Computed values

Hg4SSe3 (P-4m2) / Stillinger-Weber (force field) / elastic constant C44 24.15 GPa / Poisson's ratio (Hill average) 0.339 / longitudinal speed of sound in a polycrystal 3.174 km/s / transverse speed of sound in a polycrystal 1.567 km/s / elastic Debye temperature 173.8 K
IrMg$_4$RhSn$_2$ (P$\bar{6}$m2) / PET-OMAD-S (machine-learned potential) / elastic constant C44 34.08 GPa / Poisson's ratio (Hill average) 0.316 / longitudinal speed of sound in a polycrystal 4.571 km/s / transverse speed of sound in a polycrystal 2.372 km/s / elastic Debye temperature 297.0 K